PBEsol run on Pb3GeSn2 (P3m1) finished: volume = 35.9 Å³ per atom
PBE run on Fe2PtPdB2 (Fmm2) finished: net moment = 0.80 μB per atom
LDA run on Nb4TeS3Se4, freestanding sheet (remark: doubtful: the cell and its end members may not have kept one structure) finished: energy of mixing from NbSSe and NbTeSe as such sheets = -8.152 meV/atom
PBE run on (11-20) TaCu surface (P-6m2), 8.4 Å slab finished: mean distance to the nearest neighbour = 2.607 Å, distance between the film's outermost nuclei = 6.733 Å, shortest distance between two atoms = 2.540 Å
PBE run on (001) orthorhombic cobalt ditelluride surface (Pnnm), 5.9 Å slab (remark: doubtful) finished: net moment = 0.14 μB per atom
r2SCAN run on La2C2IBr, neutral Br-on-I antisite in a sheet, 24-atom cell finished: density of states within about 0.4 eV of the Fermi level = 0.257 states/eV per atom
RPBE run on (11-20) GaAlSb2 surface (R3m), 8.8 Å slab (remark: doubtful: it includes the strain energy of another functional's geometry) finished: surface energy = 0.40 J/m²
PBE run on rock-salt zirconium carbide (Fm-3m), neutral vacancy on the carbon sublattice, supercell of 32 atoms finished: density of states within about 0.4 eV of the Fermi level = 0.224 states/eV per atom
PBE run on TaMoSe4 (P-6m2), bismuth atom occupying a selenium lattice site (next to 3 Mo), 1 out of 16 (remark: doubtful: it includes the strain energy of another functional's geometry) finished: substitution energy = 2.11 eV
PBE+D3 run on Ca3La3Pb2 (R-3m), neutral vacancy on the lead sublattice (site 2 of 2), supercell of 32 atoms finished: density of states within about 0.4 eV of the Fermi level = 0.933 states/eV per atom
PBEsol run on Sn2Ge3Si3 (P1), antimony atom occupying a germanium lattice site (site 2 of 6), 1 out of 12 finished: substitution energy = 0.62 eV
r2SCAN run on FeB-type TiSi (Pnma), (001) surface, 7.4 Å film finished: surface energy = 2.58 J/m²
PBEsol run on Ge3C (C2/m), antimony atom occupying a germanium lattice site (4-fold site), x_Sb = 3.33% finished: density of states within about 0.4 eV of the Fermi level = 0.106 states/eV per atom
PET-OMat-S (machine-learned potential) run on NbReSi4 (C2/m), (100) surface, 11.9 Å film finished: surface energy = 1.81 J/m²
SCAN run on BiSb3Se4Te2 (Pm) finished: theoretical smallest direct gap = 0.532 eV
PBE run on (001) MnP-type palladium monosilicide surface, 12.3 Å slab finished: mean distance to the nearest neighbour = 2.445 Å, distance between the film's outermost nuclei = 11.18 Å, shortest distance between two atoms = 2.429 Å
PBE+D3 run on (11-20) Cs3HBr2 surface (P-6m2), 9.8 Å slab finished: theoretical smallest direct gap = 2.939 eV
rigid-ion Morse (force field) run on SnGe2O6 (C2) finished: elastic Debye temperature = 233.4 K
r2SCAN run on C40 niobium disilicide (P6222) finished: density of states within about 0.2 eV of the Fermi level = 0.337 states/eV per atom
PBE+D2 run on rock-salt TiN (Fm-3m), Cl substituting for N, 1 in 16 finished: density of states within about 0.4 eV of the Fermi level = 0.401 states/eV per atom
PET-OMAD-S+D3(BJ) (machine-learned potential) run on W5S6Se4 (Cm) finished: shear modulus (Hill average) = 49.62 GPa, Young's modulus (Hill average) = 121.8 GPa, Poisson's ratio (Hill average) = 0.228
rSCAN run on (11-20) SiGe surface (R-3m), hydrogen-terminated film, 7.9 Å thick finished: electron affinity = 3.35 eV
PBEsol run on ZrHfSi2 (P21/m), gallium atom occupying a silicon lattice site (next to 3 Hf, 2 Si and 4 Zr), 1 out of 16 finished: density of states within about 0.4 eV of the Fermi level = 0.304 states/eV per atom
PBE run on TiSnO4 (I-4m2), indium atom occupying a tin lattice site, 1 out of 5 finished: theoretical widest gap near the Fermi level = 2.213 eV, theoretical gap between filled and empty levels = 0.000 eV